Calculated properties

With HSE06 ΔSCF, we obtain for an In atom (bonded to 5 O at 2.03 to 2.29 Å; 2.7 Å from the defect's centre; 1.3 Å into the amorphous InGaZnO4 from the interface) at an O vacancy (charge +2; 2.4 Å into the amorphous InGaZnO4 from the interface) in a stack of a-HfO2-coated a-InGaZnO4 (remark: atoms' shifts narrowly missed their lab check; one small model of the interface; includes a wider rearrangement of the stack; atoms move off their sites) an In 3d core-electron binding energy shift (ΔCEBE), zeroed at the interior average of the amorphous InGaZnO4 film without the defect of 0.29 eV.
With ωB97M-V/SMD//B3LYP-D4, we obtain for the second transition state in the aqueous cleavage of the Si-O bond of Si(OH)3-OSi(NH2)3 (a cluster model of silicon oxynitride) by HF (3 further explicit waters, etchant at 1 mol/L, associative path; at this point: Si-O breaks) a Wiberg index of the scissile Si–O bond to the leaving group of 0.19, an IAO-derived charge of the silicon center of 1.94 e and an IAO partial charge of the leaving oxygen atom of -1.05 e.
Calculations on an O atom (bonded to 1 In and 3 Zn at 1.85 to 2.13 Å) in a-InZnO (In:Zn = 1:3) (defect-free, quenched sample 6) with r2SCAN with semicore states (remark: such values missed their lab check; a learned potential made the glass) yield a ¹⁷O quadrupole coupling C_Q (eQV_zz/h) of 2.76 MHz.
With DFT-r2SCAN, we obtain for the La_Hf–Ti_Hf pair in HfZrO4 (space group Pc, No. 7) (polar orthorhombic phase, Hf and Zr in alternate (001) planes, charge -1, atom: O with 1 Hf at 2.05 Å, 2 Zr at 2.08 to 2.15 Å and 1 Ti at 2.58 Å, 2.6 Å from the defect) a net Bader charge on O in the ground state of -1.30 e and a shift in the QTAIM atomic charge of O from its value in the defect-free crystal of 0.04 e.
With r2SCAN on r2SCAN+rVV10 geometries, we obtain for a C atom (bonded to 2 F and 2 C; C-F 1.33 Å, C-C 1.57 to 1.58 Å; one of 3 alike) of intact adsorbed octafluorocyclobutane on bare β-Si3N4(0001) (coverage 0.67 per nm²) (remark: the surface is metastable, as it has a lower form; at best metastable, as a reacted form is lower) a C Bader charge (ground state) of 1.35 e and a range of initial-state C 1s core-level shifts among like atoms (max − min) of 0.18 eV.
Calculations on a missing Si atom close to the HfO2/Si(001) heterointerface (8.5 Å into the Si from interface 2, the lower (001) face of Si against HfO2, at a site bonded to 4 Si) with DFT-HSE06 (remark: one site in one model; this method missed its lab check) yield a thermodynamic transition level ε(0/-1) relative to the Si valence band maximum of 0.78 eV, an E_C − E_t (0/-1, Si) of 0.35 eV, a 0/-1 CTL referenced to the VBM of amorphous HfO2 of 3.55 eV and a separation between the amorphous HfO2 conduction-band edge and the 0/-1 trap level, E_C − E_t of 2.01 eV.
With DFT-HSE06, we obtain for N-vacancy defect near the interface between SiO2 and GaN(1-100) (1.7 Å into the GaN from interface 1, at a site bonded to 4 Ga, Fermi level at the VBM of GaN, against N2 molecules) (remark: one site in one model; the defect moves or rebonds away from this site; not checked against measurements) a formation energy of the defect with charge q = +1 of -0.39 eV.
Calculations on the surface dissociation step CH3C(CH2)CH3* + * → CH3C(CH2)CH2* + H* on Al/Ru-terminated RuAl(110) with harmonic transition-state theory on optB88-vdW//rev-vdW-DF2 (remark: the same calculation in rev-vdW-DF2 missed its lab check on barriers) yield a base-10 logarithm of the forward reaction rate constant in s⁻¹ at 200 °C of 9.7, a base-10 logarithm of the forward reaction rate constant in s⁻¹ at 300 °C of 10.3, a base-10 logarithm of the forward reaction rate constant in s⁻¹ at 400 °C of 10.7, a log10 of the reverse rate constant in s⁻¹ at 300 °C, per site at unit coverages of 6.1 and a log10 γ at 300 °C, γ = reaction probability per gas-surface collision of 0.0.
Calculations on H transfer from adsorbed CH3OH to the surface, leaving adsorbed CH2OH, on Rh(111) already bearing 1.9 MeCp ligands per square nanometer (1.57 nm² cell) with harmonic transition-state theory on rev-vdW-DF2 (remark: this method missed its lab check on clean surfaces' barriers) yield a base-10 logarithm of the forward reaction rate constant in s⁻¹ at 200 °C of 6.5, a base-10 logarithm of the forward reaction rate constant in s⁻¹ at 300 °C of 7.4, a base-10 logarithm of the forward reaction rate constant in s⁻¹ at 400 °C of 8.0 and a log10 of the reverse rate constant in s⁻¹ at 300 °C, per site at unit coverages of 7.4.
Calculations on a near-interfacial dangling bond on a C atom that replaces a top-layer Si and bonds to three other C atoms in SiO2-covered polar-face 4H-SiC (model 4) (0.9 Å into the 4H-SiC from interface 1, the Si face, (0001), of 4H-SiC against SiO2, total charge 0, reaction: C-Cl + H2O → C-OH + HCl) with r2SCAN+rVV10 + transition-state theory with a kT/h prefactor (remark: one path at one site in one model; an end point may not be fully relaxed; not checked against measurements) yield a zero-point-corrected log10 of the reverse reaction rate in s⁻¹ at 125 °C of -14.4 and a zero-point-corrected log10 of the reverse reaction rate in s⁻¹ at 400 °C of -3.0.
With HISS, we obtain for an O vacancy close to the o-HfO2(100)/a-SiO2 heterointerface (0.3 Å into the orthorhombic HfO2 from interface 1) (remark: one site in one model; includes a wider rearrangement of the stack; the same calculation in HSE06 missed its lab check) an E_t − E_V (+2/0, o-HfO2) of 4.48 eV.
With r2SCAN+rVV10, we obtain for a surface O atom (bonded to Si, and to N of the adsorbate; 1.6 Å below the adsorbate-free surface's top heavy atom) beside adsorbed atomic N on amorphous SiO2 with 4.1 Si-CH3 per nm² (coverage 0.69 per nm²) (remark: one small patch, and a learned potential made the glass; at best metastable, as a reacted form is lower; a bond of the surface opens) an O-Si bond distance of 1.68 Å and an interatomic distance of the O-N bond (substrate to adsorbate) of 1.39 Å.
Calculations on AlEt3 adsorbed on fluorinated β-Ga2O3(010), with 2.9 terminal F and 8.7 bridging F per nm² (coverage 0.73 per nm², intact) with r2SCAN+rVV10 (remark: not checked against measurements; partly dissociated, with a bond stretched by over 18%; counts from the monomer, though the vapour can be largely dimers; the surface is metastable, as it has a lower form; at best metastable, as a reacted form is lower in r2SCAN+rVV10; a bond of the surface opens) yield an E_ads (negative for stable adsorption) of -3.00 eV.
Calculations on an S vacancy with added 2 F near the interface of amorphous HfO2 on monolayer MoS2 (1.5 Å into the monolayer MoS2 from interface 1) with HSE06+D3(BJ) (remark: one site in one model; the defect moves or rebonds away from this site; includes a wider rearrangement of the stack; not checked against measurements) yield a binding energy (positive if bound) relative to 2 free F atoms (Fermi level at the VBM of monolayer MoS2) of 8.70 eV.
Calculations on Os impurity in TiAl3 (space group I4/mmm, No. 139) (rich limits set by the pure elements or spontaneous vacancies, ignoring other compounds) with DFT-r2SCAN (remark: this method missed its lab check; this route is in doubt) yield an activation energy for Al-vacancy-mediated diffusion at equilibrium under Ti-rich conditions, referenced to the most stable site of 3.04 eV and an Al-rich equilibrium activation enthalpy of diffusion via V_Al, with its most stable site as the zero of energy of 5.30 eV.
Calculations on the gas-phase dissociation ScCl3(SMe2) → ScCl2(SMe2) + Cl with CCSD(T)//ωB97X-D3(BJ) (remark: not checked against measurements) yield a bond cleavage energy at 0 K of 5.53 eV.
With LAK on r2SCAN geometries, we obtain for an O atom (bonded to 3 In at 2.03 to 2.08 Å) in a-InGaO (In:Ga = 3:1) (defect-free, quenched sample 8) (remark: such values missed their lab check; a learned potential made the glass) a ¹⁷O quadrupole coupling C_Q (eQV_zz/h) of 5.90 MHz.
Calculations on AlN (wurtzite), Sr content 4.17% and Zr content 4.17% of cation sites (stress-free, one quasi-random Al44Sr2Zr2N48 cell, uniform polarization reversal through the layered hexagonal structure) with HSE06 on r2SCAN+rVV10 geometries (remark: not checked against measurements) yield a switching barrier E_b of 234.8 meV per formula unit.
Calculations on the reaction Mo(CH2CHCHCH2)3* → Mo(CH2CHCHCH2)2(CH2CHCCH2)* + H* on Mo(110) with RPBE//rev-vdW-DF2 (remark: the barrier may be far too high, as the path may not begin at the reactant's lowest pose) yield an energy barrier for the surface reaction from the adsorbed initial state of 1.00 eV.
With RPBE//r2SCAN+rVV10, we obtain for the etch step CCl4(g) → CCl3 (near the surface, with no covalent bond to it) + Cl (on 1 Zn), where the CCl3 is held as a cation (CCl4 breaking its C-Cl bond) on clean zb ZnS(110) slab (1.22 nm² cell) (remark: not checked against measurements) a ΔE_ads before reaction (negative if bound) of 0.41 eV and an energy of reaction, separated reactants to product of 1.31 eV.
Calculations on Co diffusion along the Σ7 (321)[-111] symmetric tilt grain boundary in fcc Cu with DFT-r2SCAN (remark: this method missed its lab check) yield a solute segregation energy from the preferred site in bulk copper (negative for binding) of -0.02 eV.
Calculations on a B atom occupying a Si lattice site next to a vanadium atom occupying a Si lattice site in 4H-SiC (4H polytype, charge -1, spin 1/2, on the hexagonal site of Si and the quasi-cubic site of Si, about C1 symmetry, nucleus: B with 4 C at 1.73 to 1.79 Å, part of the defect, 3.0 Å from the atom with the most spin) with DD-PBE0 on HSE06 geometries yield an isotropic ¹¹B hyperfine coupling constant of 20.7 MHz, an axial part b of the boron-11 hyperfine tensor (where A∥ = a + 2b) of 1.71 MHz, an e²qQ/h for ¹¹B of 0.27 MHz and a Voronoi spin population of the atom of 0.015 electrons.
Calculations on α-Ga2O3 (R-3c) doped with Ti on 3.12% of the Ga sites (1.3×10²¹ cm⁻³) (periodic array of neutral dopants, at the undoped r2SCAN lattice, site symmetry 1, no spin-orbit coupling) with HSE06 on r2SCAN geometries (remark: not checked against measurements; another form is close in energy, and other methods may prefer it) yield a shift of the valence band maximum on doping, referenced to the host atomic cores of -0.015 eV, an unfolded spectral weight of the valence band maximum of 97 %, a proportion of the VBM wavefunction residing on Ti of 0.1 %, a VB edge exchange splitting (minority spin minus majority spin) of 0.005 eV, a CBM energy of the doped crystal relative to the pristine CBM, after alignment at the host cores of 0.104 eV and an unfolded weight at the conduction band edge E_c of 97 %.
Calculations on Hf(cyclo[CCHCHCHCH])Cp adsorbed on Si-terminated HfSi(210) (axes b < c < a) with rev-vdW-DF2 (remark: this method missed its lab check) yield a formation energy relative to Hf(s), CH4(g) and H2(g) of 8.74 eV.